Within PBEsol, cubic Rb<sub>3</sub>Bi (110) (film 15.8 angstroms in thickness) (remark: doubtful) is found to have a work function of 2.5 eV. monoclinic Ti<sub>12</sub>Fe<sub>3</sub>Co (C2/m) was studied in MACE-MPA-0 (machine-learned potential), where its transverse speed of sound in a polycrystal equals 3.130 km/s and its elastic Debye temperature equals 425.9 K. Within r²SCAN+rVV10, a neutral As vacancy (site 1 of 3) in monoclinic ordered In<sub>0.6</sub>Al<sub>0.4</sub>As (C2/m) (relative to the pure elements, supercell of 30 atoms) is found to have a defect formation energy of 0.2 eV. tetragonal ordered Mg<sub>1.5</sub>Zn<sub>0.5</sub>Au (P4/mmm) was studied in HSE06, where its computed band gap equals 0.0 eV.